[r2SCAN on r2SCAN+rVV10 geometries] Pca2_1 Hf0.5Zr0.5O2 (111) slab in vacuum (6 cation layers), polar axis c, Hf and Zr in alternating planes, 1×2 cell, with 2 OH⁻ on the positive face and 2 H⁺ on the negative face, doped with 2 La for Hf and 1 O vacancy per 91 Å² cell, dopants in the outermost cation layer at the negative face (remark: not checked against measurements; includes a lasting rearrangement of the host): solution energy (taking up hexagonal La2O3 and giving off monoclinic HfO2) = -1.039 eV per La
[r2SCAN+rVV10] Pca2_1 ZrO2 (001) slab in vacuum (6 cation layers), polar c axis, 1 × 2 in-plane cell, 2 OH⁻/H⁺ pairs (OH⁻ added to the positive face, H⁺ to the negative face), La_Zr and F_O co-doping at 1 and 1 per 53 Å² cell, dopants in the middle layers (remark: not checked against measurements; includes a rearrangement of a face): solution energy (taking up hexagonal La2O3 and HF and giving off monoclinic ZrO2 and H2O) = -1.001 eV per La
[r2SCAN on r2SCAN+rVV10 geometries] unsupported 6-cation-layer HfO2 (101) slab cleaved from the tetragonal P42/nmc phase, (hkl) referred to 3.6 × 3.6 × 5.2 Å, 2 H2O taken up on each face, 2 La-for-Hf substitution and 1 O vacancy per 45 Å² cell, dopants in the middle layers (remark: not checked against measurements; the doped film is only metastable): solution energy (taking up hexagonal La2O3 and giving off monoclinic HfO2) = -0.106 eV per La